When an O atom (bonded to 2 Si at 1.60 to 1.70 Å with an angle of 132°; 3.4 Å from the defect's centre; 1.7 Å into the Si0.5Ge0.5 from the interface) at interstitial H (charge -1; 3.3 Å into the Si0.5Ge0.5 from the interface) in a stack of SiO2 on strained Si0.5Ge0.5(001) lattice-matched in plane to Si is calculated with HSE06 ΔSCF (remark: atoms' shifts narrowly missed their lab check; one small model of the interface; the alloy is an ordered stand-in), the core-level O 1s binding-energy shift (relative to the same atom without the defect) is -1.12 eV.
We ran RPBE ΔSCF on r²SCAN+rVV10 geometries on an O atom (bonded to O, and to Co of the surface; one of 2 alike) of intact adsorbed O3 on pristine Co(0001) (surface concentration Γ = 1.19 nm⁻²) (remark: not checked against measurements; at best metastable, as a reacted form is lower) and found that its core-level O 1s binding-energy shift (relative to O bonded to O in gaseous O3, after adding the adsorbate-free surface's work function) is -6.17 eV.
When an O atom (bonded to 2 Si at 1.61 to 1.62 Å with an angle of 152°; 3.0 Å from the defect's centre; 2.4 Å into the amorphous SiO2 from the Si0.75Ge0.25/SiO2 interface at the channel's upper face) at a Si dangling bond (backed by one Ge, one O and one Si) with added S (charge -1; 0.2 Å into the Si0.75Ge0.25 from the Si0.75Ge0.25/SiO2 interface at the channel's upper face) in a stack of HfO2/SiO2 on s-Si0.75Ge0.25(001) (pseudomorphic to Si) is calculated with PBEsol ΔSCF on HSE06 geometries (remark: atoms' shifts narrowly missed their lab check; one small model of the interface; the alloy is an ordered stand-in), the core-level O 1s binding-energy shift (relative to the same atom without the defect) is -0.39 eV, the initial-state part of the O 1s shift (relative to the same atom without the defect) is -0.32 eV and the final-state (screening) part of the O 1s shift (relative to the same atom without the defect) is -0.07 eV.
When an O atom (of a hydroxyl; neighbours Ga at 1.92 Å (which has 4 O), Zn at 2.04 Å (4 O), Zn at 2.43 Å (5 O); H at 0.992 Å; 0.99 Å from the defect) at interstitial H (charge -1; as a hydroxyl; nearest metals Zn at 2.3 Å, Ga at 2.4 Å, Ga at 2.5 Å, Ga at 2.7 Å and Ga at 2.8 Å) in amorphous GaZnO_x (Ga/Zn = 2/1) is calculated with LAK ΔSCF on r²SCAN geometries (remark: a learned potential made the glass; metals trap two of the electrons; includes a lasting rearrangement of the glass; without the cell's charged background, about 0.2 eV higher per unit of positive charge), the core-level O 1s binding-energy shift (relative to its element's mean in the defect-free film) is 1.26 eV.
We ran r²SCAN ΔSCF on HSE06 geometries on an O atom (bonded to 2 Si at 1.63 Å with an angle of 167°; 4.5 Å from the defect's centre; 0.1 Å into the Si from the Si/SiO2 interface at the channel's lower face) at an O vacancy (charge 0; 1.7 Å into the amorphous SiO2 from the SiO2/Hf0.5Zr0.5O2 interface nearest the channel's lower face) in a stack of Hf0.5Zr0.5O2/SiO2 gate stack on Si(001) (remark: atoms' shifts narrowly missed their lab check; one small model of the interface) and found that its core-level O 1s binding-energy shift (relative to the same atom without the defect) is -0.03 eV.
We ran PBEsol ΔSCF on HSE06 geometries on an O atom (bonded to 2 Si at 1.64 to 1.65 Å with an angle of 115°; 4.7 Å from the defect's centre; 1.4 Å into the amorphous SiO2 from the interface) at an O vacancy (charge 0; 5.2 Å into the amorphous SiO2 from the interface) in a stack of SiO2-covered Si3N4 (remark: atoms' shifts narrowly missed their lab check; one small model of the interface) and found that its core-level O 1s binding-energy shift (relative to the mean line inside the amorphous SiO2 without the defect) is -0.28 eV, its initial-state part of the O 1s shift (relative to the mean line inside the amorphous SiO2 without the defect) is 0.23 eV and its final-state (screening) part of the O 1s shift (relative to the mean line inside the amorphous SiO2 without the defect) is -0.51 eV.
We ran r²SCAN ΔSCF on r²SCAN+rVV10 geometries on an O atom (in C2H3O2; bonded to C, and to Ga of the surface; one of 2 alike) of the adsorbed product of the step OH* + AcOH → OAc* + H2O on hydroxylated β-Ga2O3(010), with 5.8 terminal OH and 5.8 bridging OH per nm² (coverage 0.73 per nm²) (remark: not checked against measurements; the product may have lower forms) and found that its core-level O 1s binding-energy shift (relative to O bonded to C in gaseous AcOH) is -1.14 eV, its initial-state part of the O 1s shift (relative to O bonded to C in gaseous AcOH) is 0.59 eV and its final-state (screening) part of the O 1s shift (relative to O bonded to C in gaseous AcOH) is -1.73 eV.
When an O atom (in C5H7O2; bonded to 2 C) of reacted acetylacetone (enol) (split into C5H7O2 (on C) and H (on C)) on bare diamond(100), with symmetric dimers (2×1) (coverage 0.99 per nm²) is calculated with PBEsol ΔSCF on r²SCAN+rVV10 geometries (remark: not checked against measurements; other products may be lower), the core-level O 1s binding-energy shift (relative to O bonded to C in gaseous Hacac) is 0.20 eV.
We ran r²SCAN ΔSCF on an O atom (bonded to 2 W at 2.14 to 2.15 Å and 2 Hf at 2.26 to 2.40 Å; 3.1 Å from the defect's centre; 1.5 Å into the amorphous HfO2 from the electrode's outer plane) at N on O's site (1.3 Å outside the electrode's outer plane) in a stack of amorphous HfO2 sandwiched between W(110) electrodes with 6.2 additional O atoms/nm² (remark: atoms' shifts narrowly missed their lab check; one small model of the interface; the stack has a lower, rebuilt form; the shift's zero is unsure by a few tenths of an eV) and found that its core-level O 1s binding-energy shift (relative to the mean line 3 to 5.5 Å from the metal in the amorphous HfO2 without the defect) is -0.31 eV.
We ran LAK ΔSCF on r²SCAN geometries on a hydroxyl's O at interstitial H (charge -1; with two electrons trapped on metals) in amorphous InGaO_x (In/Ga = 2/1) (remark: a learned potential made the glass; without the cell's charged background, about 0.2 eV higher per unit of positive charge; most sites may ionize in a larger cell; some sites aren't minima in HSE06; some sites include a lasting rearrangement of the glass; most sites are probably less stable than at charge +1) and found that its core-level O 1s binding-energy shift (relative to its element's mean in the defect-free film, mean over the 4 sites where it's bonded to 1 In and 1 Ga) is 1.42 eV.
When an O atom (bonded to 2 Si at 1.61 to 1.68 Å with an angle of 119°; 3.2 Å from the defect's centre; 0.6 Å into the Si from the interface) at a Si dangling bond (backed by three Si, a model of the Pb1 centre) with P in place of the Si (charge 0; 0.9 Å into the Si from the interface) in a stack of Si4O5N2/Si(001) stack is calculated with r²SCAN ΔSCF on HSE06 geometries (remark: atoms' shifts narrowly missed their lab check; one small model of the interface), the core-level O 1s binding-energy shift (relative to the same atom without the defect) is 0.09 eV.
We ran PBEsol ΔSCF on HSE06 geometries on an O atom (bonded to 4 Al at 1.85 to 2.11 Å; 4.6 Å from the defect's centre; 5.1 Å into the amorphous Al2O3 from the interface) at an O vacancy (charge 0; 1.9 Å into the amorphous Al2O3 from the interface) in a stack of amorphous Al2O3 on bixbyite In2O3(001) (remark: atoms' shifts narrowly missed their lab check; one small model of the interface; includes this model's interface dipole) and found that its core-level O 1s binding-energy shift (relative to the mean line inside the bixbyite In2O3 without the defect) is 1.59 eV, its initial-state part of the O 1s shift (relative to the mean line inside the bixbyite In2O3 without the defect) is 0.39 eV and its final-state (screening) part of the O 1s shift (relative to the mean line inside the bixbyite In2O3 without the defect) is 1.20 eV.
We ran HSE06 ΔSCF on r²SCAN+rVV10 geometries on a surface O atom (bonded to 2 Al, and to Ga of the adsorbate; accepting an H bond from O; level with the adsorbate-free surface's top heavy atom) beside the adsorbed product of the step O-H* + GaMe3 → O-GaMe2* + CH4 on hydroxyl-covered (0001) face of alpha-Al2O3 bearing 15.3 bridged OH groups per square nanometre (surface concentration Γ = 0.73 nm⁻²) (remark: its lab check passed, but had no case like this; the product may have lower forms) and found that its core-level O 1s binding-energy shift (relative to the substrate's own line) is -0.45 eV.
We ran LAK ΔSCF on r²SCAN geometries on an O atom (of a hydroxyl; neighbours Ga at 1.87 Å (which has 4 O), Zn at 2.00 Å (4 O); H at 1.001 Å; 1.0 Å from the defect) at interstitial H (charge -1; as a hydroxyl; nearest metals Ga at 2.5 Å, Zn at 2.5 Å, In at 3.0 Å, In at 3.0 Å and Ga at 3.0 Å) in a-InGaZnO (In:Ga:Zn = 1:3:6) (remark: a learned potential made the glass; it may ionize in a larger cell; metals trap two of the electrons, and in HSE06 such forms are almost never as stable as charge +1; without the cell's charged background, about 0.2 eV higher per unit of positive charge) and found that its core-level O 1s binding-energy shift (relative to its element's mean in the defect-free film) is 0.86 eV.
We ran PBEsol ΔSCF on r²SCAN+rVV10 geometries on an O atom (in C5H7O2; bonded to C, and to Ti of the surface; one of 2 alike) of reacted acetylacetone (enol) (split into C5H7O2 (on Ti) and H (on O)) on clean rutile-TiO2(110) slab (surface concentration Γ = 0.87 nm⁻²) (remark: not checked against measurements; other products may be lower) and found that its core-level O 1s binding-energy shift (relative to O bonded to C in gaseous Hacac) is 0.14 eV.
We ran HSE06 ΔSCF on r²SCAN geometries on an O atom (neighbours Ga at 2.11 Å (which has 5 O), In at 2.16 Å (5 O), In at 2.18 Å (5 O), In at 2.20 Å (6 O); 3.09 Å from the defect) at an O vacancy (charge +2; the missing O was bonded to 1 Ga and 2 Zn; nearest metals Zn at 2.1 Å, Ga at 2.1 Å, Zn at 2.9 Å, In at 2.9 Å and Ga at 3.1 Å) in amorphous InGaZnO4 (cooled at 3 K/ps) (remark: not checked against measurements; a learned potential made the glass; includes a lasting rearrangement of the glass; without the cell's charged background, about 0.2 eV higher per unit of positive charge) and found that its core-level O 1s binding-energy shift (relative to its element's mean in the defect-free film) is -0.42 eV.
We ran PBEsol ΔSCF on HSE06 geometries on an O atom (bonded to 2 Si at 1.61 to 1.65 Å with an angle of 135°; 3.4 Å from the defect's centre; 1.4 Å into the amorphous SiO2 from the interface) at a Ge dangling bond (backed by two Si and one Ge) (charge -1; 0.7 Å into the Si0.25Ge0.75 from the interface) in a stack of SiO2 on fully relaxed (001) Si0.25Ge0.75 (remark: atoms' shifts narrowly missed their lab check; one small model of the interface; the alloy is an ordered stand-in) and found that its core-level O 1s binding-energy shift (relative to the mean line inside the amorphous SiO2 without the defect) is -1.30 eV, its initial-state part of the O 1s shift (relative to the mean line inside the amorphous SiO2 without the defect) is -0.52 eV and its final-state (screening) part of the O 1s shift (relative to the mean line inside the amorphous SiO2 without the defect) is -0.78 eV.
When an O atom (neighbours In at 2.07 Å (which has 5 O), In at 2.08 Å (6 O), In at 2.14 Å (6 O), Zn at 2.20 Å (5 O)) in amorphous InZnO_x (In/Zn = 2/1) (melt-quench model no. 8, without defects) is calculated with LAK ΔSCF on r²SCAN geometries (remark: not checked against measurements; a learned potential made the glass), the core-level O 1s binding-energy shift (relative to its element's mean in the defect-free film) is -0.59 eV.
When an O atom (bonded to H and C) of intact adsorbed HCOOH on pristine Pt(111) (surface concentration Γ = 0.94 nm⁻²) is calculated with PBEsol ΔSCF on r²SCAN+rVV10 geometries (remark: not checked against measurements), the core-level O 1s binding-energy shift (relative to O bonded to H and C in gaseous HCOOH, after adding the adsorbate-free surface's work function) is -1.96 eV.
When an O atom (bonded to 1 Si at 1.66 Å, 1 Al at 1.84 Å and 1 Zr at 2.24 Å; bonded to the added Al; 0.1 Å into the orthorhombic Hf0.5Zr0.5O2 from the interface) at an O vacancy with 2 Al in place of Zr and Hf beside it (charge 0; 1.2 Å into the orthorhombic Hf0.5Zr0.5O2 from the interface) in a stack of orthorhombic Hf0.5Zr0.5O2(100) film on an amorphous SiO2 substrate is calculated with r²SCAN ΔSCF on HSE06 geometries (remark: atoms' shifts narrowly missed their lab check; one small model of the interface; the alloy is an ordered stand-in), the core-level O 1s binding-energy shift (relative to the same atom without the defect) is 0.52 eV.
We ran r²SCAN ΔSCF on r²SCAN+rVV10 geometries on an O atom (bonded to 4 Cu of the surface) of reacted N2O (split into N2 (on Cu) and O (on Cu)) on pristine Cu(100) (surface concentration Γ = 0.99 nm⁻²) (remark: not checked against measurements; other products may be lower) and found that its core-level O 1s binding-energy shift (relative to O bonded to N in gaseous N2O, after adding the adsorbate-free surface's work function) is -7.95 eV, its initial-state part of the O 1s shift (relative to O bonded to N in gaseous N2O, after adding the adsorbate-free surface's work function) is -2.41 eV and its final-state (screening) part of the O 1s shift (relative to O bonded to N in gaseous N2O, after adding the adsorbate-free surface's work function) is -5.54 eV.
We ran CCSD(T) with a fixed core hole on r²SCAN+rVV10 geometries on an O atom (bonded to H and C) of gaseous butanol (BuOH) (molecule in isolation) and found that its core-level O 1s binding-energy shift (relative to O bonded to 2 H in gaseous H2O) is -1.15 eV.
When an O atom (neighbours Ga at 1.80 Å (which has 4 O), Zn at 1.95 Å (4 O), Zn at 1.98 Å (4 O); 3.4 Å from the defect) at an O vacancy (charge 0; the missing O was bonded to 2 Ga and 1 Zn; nearest metals Ga at 1.5 Å, Ga at 1.7 Å, Zn at 2.5 Å, Ga at 3.5 Å and Ga at 3.8 Å) in amorphous GaZnO_x (Ga/Zn = 1/1) is calculated with LAK ΔSCF on r²SCAN geometries (remark: not checked against measurements; a learned potential made the glass), the core-level O 1s binding-energy shift (relative to its element's mean in the defect-free film) is -0.04 eV.
When an O atom (neighbours Zn at 1.96 Å (which has 4 O), Zn at 1.97 Å (4 O), Zn at 2.02 Å (4 O), Zn at 2.07 Å (4 O)) in amorphous GaZnO_x (Ga/Zn = 1/5) (melt-quench model no. 4, without defects) is calculated with r²SCAN ΔSCF (remark: not checked against measurements; a learned potential made the glass), the core-level O 1s binding-energy shift (relative to its element's mean in the defect-free film) is -0.06 eV.